DFT results

When the reaction Cu(hfac)(cod)* → Cu(cod)* + hfac* on Al-terminated θ-CuAl2(001) precovered with 13.7 H per nm² (1.83 nm² cell, cod: 1,5-cyclooctadiene, hfac: hexafluoroacetylacetonate) is calculated with harmonic transition-state theory on r²SCAN+rVV10//rev-vdW-DF2 (remark: the same calculation in rev-vdW-DF2 missed its lab check on clean surfaces' barriers; the surface itself rearranges; the layer rearranges into a higher form than its reference, and a lower one may exist; an adsorbed state may be short-lived; it may split as it lands; the barrier may be too high, as the path starts above the reactants' lowest state; the saddle has no imaginary mode on a rigid slab; may include a further rebuilding of the surface; may be too fast, as any rise to the separated fragments isn't counted), the log10 of the forward rate constant in s⁻¹ at 200 °C is 4.1, the log10 of the forward rate constant in s⁻¹ at 300 °C is 5.5 and the log10 of the forward rate constant in s⁻¹ at 400 °C is 6.5.

When the reaction Rh(C2H4)2(acac)* → Rh(CH3C(O)CHC(CH2)O)(C2H4)2* + H* on Rh(211) precovered with 11.2 H per nm² (1.78 nm² cell, acac: acetylacetonate) is calculated with harmonic transition-state theory on r²SCAN+rVV10//rev-vdW-DF2 (remark: the same calculation in rev-vdW-DF2 missed its lab check on clean surfaces' barriers; the slab's lower magnetic state isn't used; may be too fast, as any rise to the separated fragments isn't counted), the log10 of the forward rate constant in s⁻¹ at 200 °C is 10.5, the log10 of the forward rate constant in s⁻¹ at 300 °C is 10.8 and the log10 of the forward rate constant in s⁻¹ at 400 °C is 11.1.

We ran harmonic transition-state theory on RPBE//rev-vdW-DF2 on the reaction Al(CH3)2Cl* → Al(CH3)Cl* + CH3* on Al/Sc-terminated Al3Sc(111) precovered with 5.2 I per nm² (1.16 nm² cell) (remark: the layer rearranges into a higher form than its reference, and a lower one may exist; may be too fast, as any rise to the separated fragments isn't counted; the reactant is unbound in this method, so this means little) and found that its log10 of the forward rate constant in s⁻¹ at 200 °C is -2.5, its log10 of the forward rate constant in s⁻¹ at 300 °C is 0.0 and its log10 of the forward rate constant in s⁻¹ at 400 °C is 1.7.

When the reaction Ti(N(CH3)2)3(Cp)* + H* → Ti(N(CH3)2)2(Cp)* + HN(CH3)2* on Si-terminated C54-TiSi2(111) precovered with 13.2 H per nm² (periodic surface cell of 1.82 square nanometres) is calculated with harmonic transition-state theory on r²SCAN+rVV10//rev-vdW-DF2 (remark: the same calculation in rev-vdW-DF2 missed its lab check on clean surfaces' barriers; the surface itself rearranges; the layer rearranges into a lower form than its reference; the layer has a lower arrangement that the search missed; the barrier may be too high, as the path starts above the reactants' lowest state; the layer rearranges into a higher form than its reference, and a lower one may exist; the search may have missed a lower arrangement of the layer; may include a further rebuilding of the surface; the barrier may be too low, as DFT didn't follow the whole path; a lower path may have been missed; DFT didn't follow the whole path; may be too fast, as any rise to the separated fragments isn't counted), the log10(kf/s⁻¹) at 200 °C, per site at unit coverages is -24.1, the log10(kf/s⁻¹) at 300 °C, per site at unit coverages is -18.0 and the log10(kf/s⁻¹) at 400 °C, per site at unit coverages is -13.7.

We ran harmonic transition-state theory on RPBE//rev-vdW-DF2 on *HfHF → *HfH + *F on the Hf/N-terminated HfN(100) facet and found that its log10 of the forward rate constant in s⁻¹ at 200 °C is -3.3, its log10 of the forward rate constant in s⁻¹ at 300 °C is -0.5, its log10 of the forward rate constant in s⁻¹ at 400 °C is 1.5 and its log10 of the reverse rate constant in s⁻¹ at 300 °C, per site at unit coverages is 5.1.

When the reaction Mo((CH3)3CN)2(N(CH3)2)2* → Mo((CH3)3CN)2(CH3NCH2)(N(CH3)2)* + H* on Si-terminated tetragonal MoSi2(112) precovered with 4.8 H per nm² (1.65 nm² cell) is calculated with harmonic transition-state theory on optB88-vdW//rev-vdW-DF2 (remark: the same calculation in rev-vdW-DF2 missed its lab check on clean surfaces' barriers; the barrier may be far too high, as the path may not begin at the reactant's lowest pose; the surface itself rearranges; the layer rearranges into a higher form than its reference, and a lower one may exist; may be too fast, as any rise to the separated fragments isn't counted), the log10 of the forward rate constant in s⁻¹ at 200 °C is 0.8, the log10 of the forward rate constant in s⁻¹ at 300 °C is 2.6, the log10 of the forward rate constant in s⁻¹ at 400 °C is 4.0 and the log10 of the reactive sticking coefficient at 300 °C, neglecting site blocking by the layer is 0.0.

When the elementary step SiHOC(CF3)(CHC(CF3)(O))* → SiOC(CF3)(CHC(CF3)(O))* + H* over the Cu(111) slab is calculated with harmonic transition-state theory on r²SCAN+rVV10//rev-vdW-DF2 (remark: the same calculation in rev-vdW-DF2 missed its lab check on barriers; a lower path, on which other bonds change too, may exist), the log10 of the forward rate constant in s⁻¹ at 200 °C is 6.5, the log10 of the forward rate constant in s⁻¹ at 300 °C is 7.7, the log10 of the forward rate constant in s⁻¹ at 400 °C is 8.6 and the log10 of the reverse rate constant in s⁻¹ at 300 °C, per site at unit coverages is 9.4.

When the reaction Al(Me-amd)Cl2* → Al(Me-amd)Cl* + Cl* on Al-terminated NiAl(100) (Me-amd: N,N'-dimethylacetamidinate) is calculated with harmonic transition-state theory on optB88-vdW//rev-vdW-DF2 (remark: the same calculation in rev-vdW-DF2 missed its lab check on barriers), the log10 of the forward rate constant in s⁻¹ at 200 °C is 8.1, the log10 of the forward rate constant in s⁻¹ at 300 °C is 9.0, the log10 of the forward rate constant in s⁻¹ at 400 °C is 9.6, the log10 of the reverse rate constant in s⁻¹ at 300 °C, per site at unit coverages is 7.7 and the log10 γ at 300 °C, γ = reaction probability per gas-surface collision is 0.0.